[optB86b-vdW] antiparallel bilayer of H-WTe2 on H-MoTe2 in AbA AcA stacking, bottom-up stacking notation, uppercase anions, strained into a commensurate 1×1 cell (remark: not checked against measurements; sensitive to the choice of valence shells): stacking energy relative to AbA BaB = 100.09 meV per unit cell, vertical separation between the closest atomic planes of neighboring layers = 4.138 Å
[optB86b-vdW] a bilayer of MoSSe (S-Mo-Se from the bottom) in AbA AcA stacking, sites lettered from the bottom, anions in capitals (remark: not checked against measurements; sensitive to the choice of valence shells): stacking energy relative to AbA BaB = 70.44 meV per unit cell, vertical separation between the closest atomic planes of neighboring layers = 3.676 Å
[DFT-LDA] bilayer of H-WSTe (S-W-Te from the bottom) on WSe2 midway between AbA BaB and AbA CbC stacking, bottom-up stacking notation, uppercase anions, strained into a commensurate 1×1 cell (remark: not checked against measurements): stacking energy relative to AbA BaB = 25.21 meV per unit cell, vertical separation between the closest atomic planes of neighboring layers = 3.118 Å, electrostatic potential offset between vacuum plateaus (top minus bottom) = 1298.3 mV
[rev-vdW-DF2] antiparallel bilayer of MoS2 in AbA AcA stacking, stacking listed bottom to top, anions in uppercase (remark: not checked against measurements; sensitive to the choice of valence shells): stacking energy relative to AbA BaB = 69.05 meV per unit cell, vertical separation between the closest atomic planes of neighboring layers = 3.600 Å
[r2SCAN+rVV10] an antiparallel bilayer of WS2 on MoS2 in AbA AcA stacking, sites lettered from the bottom, anions in capitals, strained to a common lattice (remark: not checked against measurements): stacking energy relative to AbA BaB = 67.36 meV per unit cell, vertical separation between the closest atomic planes of neighboring layers = 3.691 Å, electrostatic potential offset between vacuum plateaus (top minus bottom) = 13.7 mV
[optB86b-vdW] a bilayer of WSSe (Se-W-S from the bottom) on MoSe2 midway between AbA BaB and AbA CbC stacking, sites lettered from the bottom, anions in capitals, strained to a common lattice (remark: not checked against measurements; sensitive to the choice of valence shells): stacking energy relative to AbA BaB = 25.59 meV per unit cell, vertical separation between the closest atomic planes of neighboring layers = 3.357 Å
[r2SCAN+rVV10] bilayer of WSSe (S-W-Se from the bottom) midway between AbA BaB and AbA CbC stacking, stacking listed bottom to top, anions in uppercase (remark: not checked against measurements): stacking energy relative to AbA BaB = 21.82 meV per unit cell, vertical separation between the closest atomic planes of neighboring layers = 3.332 Å, electrostatic potential offset between vacuum plateaus (top minus bottom) = 1367.1 mV
[r2SCAN+rVV10] antiparallel bilayer of H-MoTe2 in AbA AcA stacking, stacking listed bottom to top, anions in uppercase (remark: not checked against measurements): stacking energy relative to AbA BaB = 91.81 meV per unit cell, vertical separation between the closest atomic planes of neighboring layers = 4.234 Å
[rev-vdW-DF2] bilayer of H-WSTe (Te-W-S from the bottom) on MoSe2 midway between AbA BaB and AbA CbC stacking, bottom-up stacking notation, uppercase anions, strained into a commensurate 1×1 cell (remark: not checked against measurements; sensitive to the choice of valence shells): stacking energy relative to AbA BaB = 35.16 meV per unit cell, vertical separation between the closest atomic planes of neighboring layers = 3.502 Å
[rev-vdW-DF2] an antiparallel bilayer of MoSe2 midway between AbA BaB and AbA CbC stacking, sites lettered from the bottom, anions in capitals (remark: not checked against measurements; sensitive to the choice of valence shells): stacking energy relative to AbA BaB = 25.49 meV per unit cell, vertical separation between the closest atomic planes of neighboring layers = 3.306 Å
[optB86b-vdW] bilayer of WSSe (Se-W-S from the bottom) on MoSSe (Se-Mo-S from the bottom) in AbA CbC stacking, bottom-up stacking notation, uppercase anions, strained into a commensurate 1×1 cell (remark: not checked against measurements; sensitive to the choice of valence shells): stacking energy relative to AbA BaB = 20.12 meV per unit cell, vertical separation between the closest atomic planes of neighboring layers = 3.197 Å
[DFT-LDA] an antiparallel bilayer of WS2 in AbA CbC stacking, sites lettered from the bottom, anions in capitals (remark: not checked against measurements): stacking energy relative to AbA BaB = 28.71 meV per unit cell, vertical separation between the closest atomic planes of neighboring layers = 3.067 Å, interlayer shear frequency ωS in the rigid-layer model = 12.2 cm-1, rigid-layer LBM frequency = 24.9 cm-1
[r2SCAN+rVV10] antiparallel bilayer of WSe2 with its upper layer shifted 7/12 of the cell's long diagonal from AbA AcA stacking, sites lettered from the bottom, anions in capitals, AbA BaB is at 1/3 (remark: not checked against measurements): stacking energy relative to AbA BaB = 25.87 meV per unit cell, vertical separation between the closest atomic planes of neighboring layers = 3.411 Å